{"formula": "an O vacancy with added N near the interface of amorphous SiO2 on amorphous InGaZnO4 (model 2)", "case": "1.2 Å into the amorphous InGaZnO4 from interface 1", "xc": "HISS", "remark": "one site in one model; the defect moves or rebonds away from this site; a nearby site is lower; a lower structure may be missing; not checked against measurements", "passivation reaction energy (negative if exothermic) exchanging atoms with N2 molecules (Fermi level at mid-gap of amorphous InGaZnO4) [eV]": 3.09, "passivation reaction energy (negative if exothermic) from NH3, releasing 3/2 H2 (Fermi level at mid-gap of amorphous InGaZnO4) [eV]": 4.31}
{"formula": "N-decorated O vacancy near the interface of amorphous Al2O3 on amorphous InGa3Zn2O8", "case": "0.3 Å into the amorphous InGa3Zn2O8 from interface 1", "xc": "HISS", "remark": "one site in one model; includes a wider rearrangement of the stack; a lower structure may be missing; a nearby site is lower; a lower state of another sort isn't counted; not checked against measurements", "passivation reaction energy (negative if exothermic) exchanging atoms with N2 molecules (Fermi level at mid-gap of amorphous InGa3Zn2O8) [eV]": 2.25, "passivation reaction energy (negative if exothermic) from NH3, releasing 3/2 H2 (Fermi level at mid-gap of amorphous InGa3Zn2O8) [eV]": 3.48}
{"formula": "an O vacancy with added N near the interface of amorphous Al2O3 on amorphous InGaZn4O7", "case": "6.4 Å into the amorphous InGaZn4O7 from interface 1", "xc": "DFT (r2SCAN)", "remark": "one site in one model; a lower structure may be missing; not checked against measurements", "passivation reaction energy (negative if exothermic) exchanging atoms with N2 molecules (Fermi level at mid-gap of amorphous InGaZn4O7) [eV]": 1.92, "passivation reaction energy (negative if exothermic) from NH3, releasing 3/2 H2 (Fermi level at mid-gap of amorphous InGaZn4O7) [eV]": 2.91}
{"formula": "an O vacancy with added N near the interface of amorphous HfO2 on amorphous InGa3Zn2O8", "case": "0.2 Å into the amorphous HfO2 from interface 1", "xc": "hybrid DFT (HSE06)", "remark": "one site in one model; includes a wider rearrangement of the stack; a lower structure may be missing; the passivant doesn't stay bonded at the defect; not checked against measurements", "passivation reaction energy (negative if exothermic) exchanging atoms with N2 molecules (Fermi level at mid-gap of amorphous InGa3Zn2O8) [eV]": 0.08, "passivation reaction energy (negative if exothermic) from NH3, releasing 3/2 H2 (Fermi level at mid-gap of amorphous InGa3Zn2O8) [eV]": 1.19}
{"formula": "O vacancy with one extra N atom near the interface between (001)-oriented bixbyite In2O3 and an amorphous Al2O3 overlayer", "case": "0.0 Å into the bixbyite In2O3 from interface 1", "xc": "hybrid DFT (HSE06)", "remark": "one site in one model; includes a wider rearrangement of the stack; not checked against measurements", "passivation reaction energy (negative if exothermic) exchanging atoms with N2 molecules (Fermi level at mid-gap of bixbyite In2O3) [eV]": 2.01, "passivation reaction energy (negative if exothermic) from NH3, releasing 3/2 H2 (Fermi level at mid-gap of bixbyite In2O3) [eV]": 3.12}
{"formula": "an O vacancy with added N near the interface of SiO2 on Si0.5Ge0.5(001) strained to Si", "case": "0.3 Å into the Si0.5Ge0.5 from interface 1", "xc": "DFT (r2SCAN)", "remark": "one site in one model; not checked against measurements", "passivation reaction energy (negative if exothermic) exchanging atoms with N2 molecules (Fermi level at mid-gap of Si0.5Ge0.5) [eV]": -1.65, "passivation reaction energy (negative if exothermic) from NH3, releasing 3/2 H2 (Fermi level at mid-gap of Si0.5Ge0.5) [eV]": -0.66}
{"formula": "a regular Si-Si bond with added N near the interface of nitrided SiO2 on Si(001)", "case": "1.2 Å into the Si from interface 1", "xc": "hybrid DFT (HSE06)", "remark": "one site in one model; not checked against measurements", "passivation reaction energy (negative if exothermic) exchanging atoms with N2 molecules (Fermi level at mid-gap of Si) [eV]": -0.17, "passivation reaction energy (negative if exothermic) from NH3, releasing 3/2 H2 (Fermi level at mid-gap of Si) [eV]": 0.94}
{"formula": "an O vacancy with added N near the interface of amorphous HfO2 on amorphous In3GaZn2O8", "case": "6.4 Å into the amorphous In3GaZn2O8 from interface 1", "xc": "hybrid DFT (HSE06)", "remark": "one site in one model; a lower structure may be missing; includes a wider rearrangement of the stack; not checked against measurements", "passivation reaction energy (negative if exothermic) exchanging atoms with N2 molecules (Fermi level at mid-gap of amorphous In3GaZn2O8) [eV]": 3.25, "passivation reaction energy (negative if exothermic) from NH3, releasing 3/2 H2 (Fermi level at mid-gap of amorphous In3GaZn2O8) [eV]": 4.37}
{"formula": "N-decorated O vacancy near the interface of amorphous Al2O3 on amorphous InGaZnO4", "case": "2.0 Å into the amorphous Al2O3 from interface 2", "xc": "hybrid DFT (HSE06)", "remark": "one site in one model; a lower structure may be missing; its depth differs with its charge; not checked against measurements", "passivation reaction energy (negative if exothermic) exchanging atoms with N2 molecules (Fermi level at mid-gap of amorphous InGaZnO4) [eV]": 3.82, "passivation reaction energy (negative if exothermic) from NH3, releasing 3/2 H2 (Fermi level at mid-gap of amorphous InGaZnO4) [eV]": 4.93}
{"formula": "N-decorated O vacancy near the interface of amorphous HfO2 on amorphous InGaZn4O7", "case": "2.7 Å into the amorphous InGaZn4O7 from interface 1", "xc": "hybrid DFT (HSE06)", "remark": "one site in one model; includes a wider rearrangement of the stack; a lower structure may be missing; not checked against measurements", "passivation reaction energy (negative if exothermic) exchanging atoms with N2 molecules (Fermi level at mid-gap of amorphous InGaZn4O7) [eV]": 2.63, "passivation reaction energy (negative if exothermic) from NH3, releasing 3/2 H2 (Fermi level at mid-gap of amorphous InGaZn4O7) [eV]": 3.74}
{"formula": "an O vacancy with added N near the interface of monoclinic HfO2(001) on amorphous SiO2", "case": "0.2 Å into the monoclinic HfO2 from interface 1", "xc": "HISS", "remark": "one site in one model; the defect moves or rebonds away from this site; not checked against measurements", "passivation reaction energy (negative if exothermic) exchanging atoms with N2 molecules (Fermi level at mid-gap of monoclinic HfO2) [eV]": 2.66, "passivation reaction energy (negative if exothermic) from NH3, releasing 3/2 H2 (Fermi level at mid-gap of monoclinic HfO2) [eV]": 3.89}
{"formula": "N-decorated O vacancy near the interface of amorphous Al2O3 on amorphous SiO2", "case": "1.2 Å into the amorphous Al2O3 from interface 1", "xc": "hybrid DFT (HSE06)", "remark": "one site in one model; a nearby site is lower; a lower state of another sort isn't counted; includes a wider rearrangement of the stack; a lower structure may be missing; not checked against measurements", "passivation reaction energy (negative if exothermic) exchanging atoms with N2 molecules (Fermi level at mid-gap of amorphous Al2O3) [eV]": 0.05, "passivation reaction energy (negative if exothermic) from NH3, releasing 3/2 H2 (Fermi level at mid-gap of amorphous Al2O3) [eV]": 1.16}
{"formula": "N-decorated O vacancy near the interface of amorphous HfO2 on amorphous In2O3", "case": "0.0 Å into the amorphous HfO2 from interface 1", "xc": "hybrid DFT (HSE06)", "remark": "one site in one model; a lower structure may be missing; includes a wider rearrangement of the stack; not checked against measurements", "passivation reaction energy (negative if exothermic) exchanging atoms with N2 molecules (Fermi level at mid-gap of amorphous In2O3) [eV]": 1.20, "passivation reaction energy (negative if exothermic) from NH3, releasing 3/2 H2 (Fermi level at mid-gap of amorphous In2O3) [eV]": 2.31}
{"formula": "an O vacancy with added N near the interface of amorphous Al2O3 on amorphous In3GaZn2O8", "case": "6.7 Å into the amorphous In3GaZn2O8 from interface 2", "xc": "HISS", "remark": "one site in one model; the defect moves or rebonds away from this site; a lower structure may be missing; includes a wider rearrangement of the stack; an unsure charge correction; not checked against measurements", "passivation reaction energy (negative if exothermic) exchanging atoms with N2 molecules (Fermi level at mid-gap of amorphous In3GaZn2O8) [eV]": 2.69, "passivation reaction energy (negative if exothermic) from NH3, releasing 3/2 H2 (Fermi level at mid-gap of amorphous In3GaZn2O8) [eV]": 3.92}